DFT results

We ran PBE+D3(BJ) on an ultrathin sheet of BiSb5Te9 (space group Cm, no. 8) (thickness 1 layer) and found that its cleaving energy is 0.46 J m-2. When a neutral aluminum monovacancy (V_Al) in ordered Al0.5Ga0.5N (space group P-4m2, no. 115) (32 atoms per supercell) is calculated with r2SCAN0 (remark: doubtful: the cell, or its vacuum, may be too small for this result), the calculated maximum gap around the Fermi energy is 2.232 eV, the calculated energy gap between occupied and unoccupied states is 2.232 eV, the total spin moment m_s of the cell is 1 μB and the largest single-site spin moment (m_max) is 0.378 μB.